First-principles data

compound; space group; system; method; d_min(Gd–O), q = -2 [Å]; magnitude of the Gd displacement from its lattice site for defect charge -2 [Å]
Al₂MgO₄ spinel; Fd3̄m, No. 227; Gd_Al center; DD-RSH-CAM; 2.26; 0.25